DFT results

| formula | space group | case | theory | remark | result |
|---|---|---|---|---|---|
| amorphous In-Ga-Zn oxide (In:Ga:Zn = 3:2:1) | - | In atom (with a share of the trapped electrons; neighbours O at 2.11, 2.18, 2.21 and 2.37 Å; nearest metal In at 2.88 Å; 5.15 Å from the defect) at interstitial H (charge -1; as a hydroxyl; nearest metals Zn at 2.4 Å, Zn at 2.6 Å, Ga at 2.7 Å, In at 2.7 Å and In at 3.0 Å) | r²SCAN | a learned potential made the glass; metals trap two of the electrons, and in HSE06 such forms are almost never as stable as charge +1; includes a lasting rearrangement of the glass | gain of s electrons in the atom's sphere (relative to the same atom without the defect) 0.09 |
| surface reaction SiCl2N(CH3)2_ads → SiClN(CH3)2_ads + Cl_ads on NiSi(010) terminated by both Ni and Si atoms (axis convention b < a < c) | - | - | harmonic transition-state theory on optB88-vdW//rev-vdW-DF2 | the same calculation in rev-vdW-DF2 missed its lab check on barriers; the barrier may be too low, as DFT didn't follow the whole path | log10 of the forward rate constant in s⁻¹ (200 °C) 9.6; log10 of the forward rate constant in s⁻¹ (300 °C) 10.1; log10 of the forward rate constant in s⁻¹ (400 °C) 10.4; log10 of the backward rate constant in s⁻¹ (300 °C, per site at unit coverages) 3.2 |
| amorphous 2:1:2 indium-gallium-zinc oxide | - | O atom (bonded to 3 In and 1 Zn; 2.71 Å from the defect) at two interstitial H from a split H2 (charge 0; as one H on metal and a hydroxyl; the metals nearest to either H are In at 1.9 Å, Zn at 2.4 Å, Zn at 2.4 Å, Zn at 2.5 Å and Zn at 2.5 Å) | HSE06 on r2SCAN geometries | such values missed their lab check; a learned potential made the glass | quadrupole coupling C_Q of ¹⁷O 3.18 MHz |
| bare tetragonal SrTiO3(001), SrO-ended | - | ordered monolayer of the sulfonic acid C12H26O3S (R-SO3H → RSO3* + H*, R = dodecyl, H* on a surface anion), 2.2 molecules per square nanometre, with 2 in the computational cell | rev-vdW-DF2 | this kind of calculation missed its lab check; such tilts were far too large | mean tilt of the tails from the surface normal 67.5 degrees |
| NbN | P-6m2 | Sn impurity, chemical-potential range limited by precipitation of the pure elements or by vacancies forming spontaneously, without other compounds as competing phases | RPBE on r2SCAN geometries | not checked against measurements | equilibrium activation energy of diffusion as an interstitial, from its most stable site (Nb-rich) 11.35 eV; equilibrium activation energy of diffusion as an interstitial, from its most stable site (N-rich) 13.26 eV |
| Rh5 cluster adsorbed on clean RuO2(110) | - | best structure from the search, no reaction with the substrate | r2SCAN+rVV10 | this method missed its lab check; the intact adatom is only metastable; the slab's magnetism may be an artefact | binding energy per atom against isolated adatoms (positive if bound) 1.17 eV; energy to detach one atom as an isolated adatom 1.67 eV |
| reaction Ru(cymene)(tmm)* → Ru(tmm)* + cymene* on Ru(0001) precovered with 1.9 tmm per nm² | - | 1.59 nm² cell, cymene: p-cymene, tmm: trimethylenemethane | rev-vdW-DF2 | this method missed its lab check on clean surfaces' barriers; DFT didn't follow the whole path | activation barrier from the adsorbed reactant 1.44 eV; energy of the transition state relative to the gas-phase reactant 0.45 eV |
| amorphous gallium zinc oxide with an atomic Ga:Zn ratio of 1:1 | - | Ga atom (bonded to 4 O; 3.91 Å from the defect) at interstitial H (charge -1; as H on metal; nearest metals Zn at 1.6 Å, Zn at 1.8 Å, Ga at 3.1 Å, Ga at 3.1 Å and Zn at 3.3 Å) | LAK on r2SCAN geometries | such values missed their lab check; a learned potential made the glass; usually not the lowest form at this charge; the sign means little, as η is near 1 | quadrupole coupling C_Q of ⁷¹Ga 13.8 MHz |